Calculations on MgSi3S2 (space group R-3m) with DFT (r2SCAN) yield an energy of formation of -0.74 eV/atom. Calculations on IrTaO5 (space group Pnma) with r²SCAN+rVV10 yield an energy of formation of -1.97 eV/atom. Calculations on Y₂PtAs₂ (space group R3̄m) with DFT (r2SCAN) yield an energy of formation of -1.54 eV/atom. Calculations on SiB₂O₅ (space group C222₁) (spin-unpolarized) with r²SCAN+rVV10 yield an energy of formation of -2.71 eV/atom. Calculations on Mo2Sb2Te (space group Pbcn) (no spin) with r²SCAN+rVV10 yield an energy of formation of 0.13 eV/atom. With r²SCAN+rVV10, we obtain for GeSb₂Se₅ (space group P1̄) an energy of formation of -0.29 eV/atom. Calculations on YMo₂N₅ (space group Cmcm) with DFT (r2SCAN) yield an energy of formation of -0.70 eV/atom. Calculations on Mn₂MoO₆ (space group P3̄1m) with r²SCAN+U yield an energy of formation of -1.91 eV/atom. Calculations on ZrAu2AsP (space group P21/m) with r²SCAN+rVV10 yield an energy of formation of -0.59 eV/atom. With DFT (r2SCAN), we obtain for CuHgO2 (space group P21/c) an energy of formation of -0.54 eV/atom. With DFT (r2SCAN), we obtain for La₂MnN₄ (space group Pnma) an energy of formation of -1.16 eV/atom. With DFT (r2SCAN), we obtain for CsVF₃ (space group P6₃/mmc) an energy of formation of -3.05 eV/atom. Calculations on CaNi₂H₂ (space group I4/mmm) with DFT (r2SCAN) yield an energy of formation of -0.24 eV/atom. Calculations on HfVO₃ (space group Pnma) with r²SCAN+U yield an energy of formation of -3.08 eV/atom. With DFT (r2SCAN), we obtain for Mn₂Ni₃Ga (space group C2/m) an energy of formation of -0.34 eV/atom. With r²SCAN+rVV10, we obtain for PdSe (palladium(II) selenide) (space group R3̄m) an energy of formation of -0.24 eV/atom. Calculations on Y₂Si₅ (space group I4₁/amd) with DFT (r2SCAN) yield an energy of formation of -0.38 eV/atom. Calculations on Rh2Pd3Bi4 (space group Amm2) with r²SCAN+rVV10 yield an energy of formation of -0.22 eV/atom. With r²SCAN+rVV10, we obtain for NiSnSb2S6 (space group R3) an energy of formation of -0.32 eV/atom. Calculations on Ca₃Ag₄Au₃ (space group P2₁/m) with DFT (r2SCAN) yield an energy of formation of -0.52 eV/atom. With DFT (r2SCAN), we obtain for Mn3FeIr2 (space group P1) an energy of formation of -0.28 eV/atom. With DFT (r2SCAN), we obtain for Ca3Hf2Ge (space group Pc) an energy of formation of -0.29 eV/atom. With r²SCAN+rVV10, we obtain for CuIn₃Te₅ (space group C2) an energy of formation of -0.38 eV/atom. Calculations on hexagonal vanadium disilicide with DFT (r2SCAN) yield an energy of formation of -0.47 eV/atom. Experimentally, VSi2 (P6222) has a formation enthalpy of -30 kcal/mol, or -0.434 eV/atom (298 K).